Calculated properties

NiRhGe2 (Pmc2_1, #26) by DFT-r2SCAN → permittivity at 633 nm (ε1) 9.5, permittivity at 633 nm (ε2) 22
RbLiPaS3 (P2_1/m, #11) by r²SCAN+rVV10 → energy above hull 30 meV/atom, cohesive energy 4.84 eV/atom, density 4.29 g/cm³, formation energy with spin-orbit coupling -1.748 eV/atom
Li2FeO3 (C2/m, #12) by r²SCAN+U → mean Bader basin volume (Li) 2.9 Å³, mean Bader basin volume (Fe) 6.8 Å³, mean Bader basin volume (O) 13.0 Å³
NaTl2GaBr4 (P2/m) by r²SCAN+rVV10 → energy above hull 85 meV/atom, cohesive energy 2.87 eV/atom, density 5.38 g/cm³, formation energy with spin-orbit coupling -0.973 eV/atom
Hg3Tl4O2 (C2/m, #12) by r²SCAN+rVV10 → absorption of a small sphere in water (400 to 700 nm) 13 μm²/μm³, absorption of a small sphere in water (700 to 1350 nm) 2.9 μm²/μm³
Gd3Y13O24 (C2, #5) by DFT-r2SCAN → other spins edge below the valence band top 0.05 eV, other spins edge above the conduction band bottom 0.01 eV
ZnBeSe2 (Pna21) by DFT-HSE06 → computed band gap 3.64 eV
UTe2I2 (C2/m, #12) by r²SCAN+rVV10 → volume 38.7 Å³/atom